DFT results

compound & system & functional & remark & E_TS(covered) − E_TS(clean), both relative to the gas phase [eV] \\
\hline
the reaction CH3CH(CH3)OH* → CH3CH(CH2)OH* + H* on Ru(0001) precovered with 2.9 tmm per nm² & 1.02 nm² cell, tmm: trimethylenemethane & rev-vdW-DF2 & this method missed its lab check on clean surfaces' barriers; it binds differently on the clean surface & 1.23 \\